Calculated properties

second transition state in the aqueous cleavage of the Zn-O bond of Zn(OH)(H2O)2-OIn(OH)2(H2O) (a cluster model of an oxide of In, Ga, Zn or Sn, such as IGZO or ITO) by HF, 3 further explicit waters, etchant at 1 mol/L, a path on which the metal first binds the new group; at this point: Zn-O breaks by B3LYP-D4/C-PCM -> Zn-O distance (bond to the leaving group) 3.019 Å, magnitude of the imaginary frequency 78 cm-1
gaseous Zn(OEt)⁻, singlet, anion of: ethoxozinc by ωB97X-D3(BJ) -> Zn-O distance 2.003 Å
the first transition state in the aqueous cleavage of the Zn-O bond of Zn(OH)(H2O)2-OIn(OH)2(H2O) (a cluster model of an oxide of In, Ga, Zn or Sn, such as IGZO or ITO) by H3PO4, 3 further explicit waters, etchant at 1 mol/L, a path on which the metal first binds the new group; at this point: Zn-O forms by B3LYP-D4/C-PCM -> Zn-O distance (bond to the leaving group) 1.985 Å, magnitude of the imaginary frequency 96 cm-1, Zn-O distance (forming bond) 2.616 Å, angle between the forming bond and the bond to the leaving group 82 degrees
the second transition state in the aqueous cleavage of the Zn-O bond of Zn(OH)(H2O)2-OZn(OH)(H2O)2 (a cluster model of an oxide of In, Ga, Zn or Sn, such as IGZO or ITO) by oxalic acid, 3 further explicit waters, etchant at 1 mol/L, a path on which the metal first binds the new group; at this point: Zn-O forms by B3LYP-D4/C-PCM -> Zn-O distance (bond to the leaving group) 1.992 Å, magnitude of the imaginary frequency 48 cm-1, Zn-O distance (forming bond) 3.169 Å, angle between the forming bond and the bond to the leaving group 77 degrees
the first transition state in the aqueous cleavage of the Zn-O bond of Zn(OH)(H2O)2-OZn(OH)(H2O)2 (a cluster model of an oxide of In, Ga, Zn or Sn, such as IGZO or ITO) by HF, 3 further explicit waters, etchant at 1 mol/L, a path on which the metal first binds the new group; at this point: Zn-F forms by B3LYP-D4/C-PCM -> Zn-O distance (bond to the leaving group) 1.944 Å, magnitude of the imaginary frequency 108 cm-1, Zn-F distance (forming bond) 2.598 Å, angle between the forming bond and the bond to the leaving group 87 degrees
Cu (Fm-3m), Zn-O pair (Zn on Cu's site and interstitial O), 108-site supercell by r²SCAN -> Zn-O distance (in the most stable configuration found) 1.98 Å
the third transition state in the aqueous cleavage of the Zn-O bond of Zn(OH)(H2O)2-OIn(OH)2(H2O) (a cluster model of an oxide of In, Ga, Zn or Sn, such as IGZO or ITO) by HF2⁻, 3 further explicit waters, etchant at 1 mol/L, a path on which the metal first binds the new group; at this point: Zn-O breaks by B3LYP-D4/C-PCM -> Zn-O distance (bond to the leaving group) 2.938 Å, magnitude of the imaginary frequency 86 cm-1
the transition state in the aqueous cleavage of the Zn-O bond of Zn(OH)(H2O)2-OSn(OH)3 (a cluster model of an oxide of In, Ga, Zn or Sn, such as IGZO or ITO) by OH⁻, 3 further explicit waters, etchant at 1 mol/L, hydrolysis; at this point: Zn-O breaks by B3LYP-D4/C-PCM -> Zn-O distance (bond to the leaving group) 2.622 Å, magnitude of the imaginary frequency 66 cm-1
the third transition state in the aqueous cleavage of the Zn-O bond of Zn(OH)(H2O)2-OZn(OH)(H2O)2 (a cluster model of an oxide of In, Ga, Zn or Sn, such as IGZO or ITO) by oxalic acid, 3 further explicit waters, etchant at 1 mol/L, a path on which the metal first binds the new group; at this point: Zn-O breaks by B3LYP-D4/C-PCM -> Zn-O distance (bond to the leaving group) 2.749 Å, magnitude of the imaginary frequency 98 cm-1
product complex of the gas-phase ligand exchange Cu(acac)2 + Zn(C2H5)2 → Cu(C2H5)(acac) + Zn(C2H5)(acac), doublet; acac: acetylacetonate by ωB97X-D3(BJ) -> Zn-O distance (bond that the reaction forms) 2.03 Å, Zn-O Mayer bond order (bond that the reaction forms) 0.72
first transition state in the aqueous cleavage of the Zn-O bond of Zn(OH)(H2O)2-OZn(OH)(H2O)2 (a cluster model of an oxide of In, Ga, Zn or Sn, such as IGZO or ITO) by Cl⁻, 3 further explicit waters, etchant at 1 mol/L, a path on which the metal first binds the new group; at this point: Zn-Cl forms by B3LYP-D4/C-PCM -> Zn-O distance (bond to the leaving group) 1.991 Å, magnitude of the imaginary frequency 46 cm-1, Zn-Cl distance (forming bond) 3.030 Å, angle between the forming bond and the bond to the leaving group 81 degrees
gaseous Zn(OSiMe3)⁻, singlet, anion of: (trimethylsiloxo)zinc by ωB97X-D3(BJ) -> Zn-O distance 2.029 Å